First-principles data

Ti$_2$V$_3$Co in R$\bar{3}$m; r²SCAN; volume-normalised absorption cross-section of a small spherical particle in water over 400–700 nm: 12 μm²/μm³; volume-normalised absorption cross-section of a small spherical particle in water over 700–1350 nm: 2.8 μm²/μm³
MgZr$_5$Ru$_6$ in Immm; r²SCAN; volume-normalised absorption cross-section of a small spherical particle in water over 400–700 nm: 9.6 μm²/μm³; volume-normalised absorption cross-section of a small spherical particle in water over 700–1350 nm: 4.9 μm²/μm³
Sc3CSe2 in C2/m; r²SCAN; volume-normalised absorption cross-section of a small spherical particle in water over 400–700 nm: 8.9 μm²/μm³; volume-normalised absorption cross-section of a small spherical particle in water over 700–1350 nm: 11 μm²/μm³
Y$_2$NbIr$_3$ in P6$_3$/mmc; r²SCAN; volume-normalised absorption cross-section of a small spherical particle in water over 400–700 nm: 12 μm²/μm³; volume-normalised absorption cross-section of a small spherical particle in water over 700–1350 nm: 4.9 μm²/μm³
Ru$_2$TiSn in P4/mmm; r²SCAN; volume-normalised absorption cross-section of a small spherical particle in water over 400–700 nm: 6.9 μm²/μm³; volume-normalised absorption cross-section of a small spherical particle in water over 700–1350 nm: 2.8 μm²/μm³
Zr$_2$CuAl$_4$ in Cmcm; r²SCAN; volume-normalised absorption cross-section of a small spherical particle in water over 400–700 nm: 12 μm²/μm³; volume-normalised absorption cross-section of a small spherical particle in water over 700–1350 nm: 5.1 μm²/μm³
V$_2$IrPd in P4/mmm; r²SCAN; volume-normalised absorption cross-section of a small spherical particle in water over 400–700 nm: 9.6 μm²/μm³; volume-normalised absorption cross-section of a small spherical particle in water over 700–1350 nm: 3.1 μm²/μm³
Ni$_2$ZnP$_2$ in C2/m; r²SCAN; volume-normalised absorption cross-section of a small spherical particle in water over 400–700 nm: 14 μm²/μm³; volume-normalised absorption cross-section of a small spherical particle in water over 700–1350 nm: 6.9 μm²/μm³
Ca$_2$PtAu in P2$_1$/m; r²SCAN; volume-normalised absorption cross-section of a small spherical particle in water over 400–700 nm: 17 μm²/μm³; volume-normalised absorption cross-section of a small spherical particle in water over 700–1350 nm: 11 μm²/μm³
ordered Ta$_{0.5}$Nb$_{0.5}$O$_2$ in P2/c; r²SCAN; volume-normalised absorption cross-section of a small spherical particle in water over 400–700 nm: 16 μm²/μm³; volume-normalised absorption cross-section of a small spherical particle in water over 700–1350 nm: 5.9 μm²/μm³
Sc$_2$Mg$_3$Al$_2$ in Cmmm; r²SCAN; volume-normalised absorption cross-section of a small spherical particle in water over 400–700 nm: 18 μm²/μm³; volume-normalised absorption cross-section of a small spherical particle in water over 700–1350 nm: 3.2 μm²/μm³
Ti4GeSbN2 in P-6m2; r²SCAN; volume-normalised absorption cross-section of a small spherical particle in water over 400–700 nm: 17 μm²/μm³; volume-normalised absorption cross-section of a small spherical particle in water over 700–1350 nm: 5.3 μm²/μm³
MgAu5Ge in P4/mmm; r²SCAN; volume-normalised absorption cross-section of a small spherical particle in water over 400–700 nm: 20 μm²/μm³; volume-normalised absorption cross-section of a small spherical particle in water over 700–1350 nm: 2.4 μm²/μm³
CoIrAl$_2$ in P4/mmm; r²SCAN; volume-normalised absorption cross-section of a small spherical particle in water over 400–700 nm: 17 μm²/μm³; volume-normalised absorption cross-section of a small spherical particle in water over 700–1350 nm: 7.4 μm²/μm³
Ba$_2$Mg$_{12}$Ag$_5$ in R$\bar{3}$m; r²SCAN; volume-normalised absorption cross-section of a small spherical particle in water over 400–700 nm: 19 μm²/μm³; volume-normalised absorption cross-section of a small spherical particle in water over 700–1350 nm: 3.8 μm²/μm³
BaPd$_4$Ge$_4$ in I4/m; r²SCAN; volume-normalised absorption cross-section of a small spherical particle in water over 400–700 nm: 19 μm²/μm³; volume-normalised absorption cross-section of a small spherical particle in water over 700–1350 nm: 4.0 μm²/μm³
LaPt$_4$B in P6/mmm; r²SCAN; volume-normalised absorption cross-section of a small spherical particle in water over 400–700 nm: 14 μm²/μm³; volume-normalised absorption cross-section of a small spherical particle in water over 700–1350 nm: 4.1 μm²/μm³
SmFe2Ge2 in I4/mmm; r²SCAN; volume-normalised absorption cross-section of a small spherical particle in water over 400–700 nm: 18 μm²/μm³; volume-normalised absorption cross-section of a small spherical particle in water over 700–1350 nm: 5.9 μm²/μm³
SrAu10Ga2 in Fmmm; r²SCAN; volume-normalised absorption cross-section of a small spherical particle in water over 400–700 nm: 23 μm²/μm³; volume-normalised absorption cross-section of a small spherical particle in water over 700–1350 nm: 2.8 μm²/μm³
Rh5Ga2Si in Pbam; r²SCAN; volume-normalised absorption cross-section of a small spherical particle in water over 400–700 nm: 13 μm²/μm³; volume-normalised absorption cross-section of a small spherical particle in water over 700–1350 nm: 3.8 μm²/μm³
Hf3PdC in Cmcm; r²SCAN; volume-normalised absorption cross-section of a small spherical particle in water over 400–700 nm: 21 μm²/μm³; volume-normalised absorption cross-section of a small spherical particle in water over 700–1350 nm: 4.8 μm²/μm³
Dy$_2$Cu$_2$In in P4/mbm; r²SCAN; volume-normalised absorption cross-section of a small spherical particle in water over 400–700 nm: 19 μm²/μm³; volume-normalised absorption cross-section of a small spherical particle in water over 700–1350 nm: 5.7 μm²/μm³
Mg$_8$NiIn$_5$ in I$\bar{4}$; r²SCAN; volume-normalised absorption cross-section of a small spherical particle in water over 400–700 nm: 7.7 μm²/μm³; volume-normalised absorption cross-section of a small spherical particle in water over 700–1350 nm: 1.9 μm²/μm³
NbNiB$_3$ in Cmcm; r²SCAN; volume-normalised absorption cross-section of a small spherical particle in water over 400–700 nm: 13 μm²/μm³; volume-normalised absorption cross-section of a small spherical particle in water over 700–1350 nm: 4.7 μm²/μm³
La$_2$NiAuZn in P2$_1$/m; r²SCAN; volume-normalised absorption cross-section of a small spherical particle in water over 400–700 nm: 19 μm²/μm³; volume-normalised absorption cross-section of a small spherical particle in water over 700–1350 nm: 5.6 μm²/μm³
CaLa$_2$Ir$_2$ in P4/mbm; r²SCAN; volume-normalised absorption cross-section of a small spherical particle in water over 400–700 nm: 12 μm²/μm³; volume-normalised absorption cross-section of a small spherical particle in water over 700–1350 nm: 3.9 μm²/μm³
Pd$_2$PtZn$_4$ in Cmmm; r²SCAN; volume-normalised absorption cross-section of a small spherical particle in water over 400–700 nm: 24 μm²/μm³; volume-normalised absorption cross-section of a small spherical particle in water over 700–1350 nm: 3.3 μm²/μm³
Ag$_2$AuSnS$_4$ in I$\bar{4}$2m; r²SCAN; volume-normalised absorption cross-section of a small spherical particle in water over 400–700 nm: 9.7 μm²/μm³; volume-normalised absorption cross-section of a small spherical particle in water over 700–1350 nm: 12 μm²/μm³
FeCoZnGe in I-4m2; r²SCAN; volume-normalised absorption cross-section of a small spherical particle in water over 400–700 nm: 14 μm²/μm³; volume-normalised absorption cross-section of a small spherical particle in water over 700–1350 nm: 3.8 μm²/μm³
CaMg3In2 in C2/m; r²SCAN; volume-normalised absorption cross-section of a small spherical particle in water over 400–700 nm: 12 μm²/μm³; volume-normalised absorption cross-section of a small spherical particle in water over 700–1350 nm: 3.4 μm²/μm³
YScRhCu in F$\bar{4}$3m; r²SCAN; volume-normalised absorption cross-section of a small spherical particle in water over 400–700 nm: 24 μm²/μm³; volume-normalised absorption cross-section of a small spherical particle in water over 700–1350 nm: 8.5 μm²/μm³
ScW$_2$Mo$_8$ in C2/m; r²SCAN; volume-normalised absorption cross-section of a small spherical particle in water over 400–700 nm: 9.8 μm²/μm³; volume-normalised absorption cross-section of a small spherical particle in water over 700–1350 nm: 3.5 μm²/μm³